{"formula": "WSe2", "case": "recoiling Se atom, 2H polytype, bonded to 3 W, 168-atom cell at 0 K, at r2SCAN+rVV10's lattice, kicked about 3° off [11-20], 47° from pointing at a bonded neighbour, on a line that passes 0.2 Å from the Se atom 3.3 Å ahead", "xc": "r²SCAN molecular dynamics", "remark": "not checked against measurements; from the kinematics of one head-on collision with a free atom", "kinematic threshold energy Eth of incident Xe ions for any lasting lattice damage [eV]": 30.3, "threshold electron energy for any lasting knock-on damage [keV]": 632}
{"formula": "MoS2 (molybdenum sulfide)", "case": "struck Mo lattice atom, 2H form, struck atom bound to 6 sulfur atoms, supercell of 150 atoms at 0 K on the r2SCAN+rVV10 lattice, initial momentum approx. 3° off [0001] and 48° off the direction toward a bonded neighbour, its line passing 0.2 Å from the S site 4.7 Å further on", "xc": "r²SCAN molecular dynamics", "remark": "not checked against measurements; from the kinematics of one head-on collision with a free atom", "kinematic threshold energy Eth of incident Xe ions for any lasting lattice damage [eV]": 15.4, "threshold electron energy for any lasting knock-on damage [keV]": 454}
{"formula": "GaP", "sg": "F-43m", "case": "recoiling Ga atom, bonded to 4 P, 144-atom cell at 0 K, kicked along [-1 1 0.2], 43° from pointing at a bonded neighbour, on a line that passes 0.5 Å from the Ga atom 3.8 Å ahead", "xc": "r²SCAN molecular dynamics", "remark": "not checked against measurements; from the kinematics of one head-on collision with a free atom", "kinematic threshold energy Eth of incident Xe ions for any lasting lattice damage [eV]": 13.8, "threshold electron energy for any lasting knock-on damage [keV]": 306}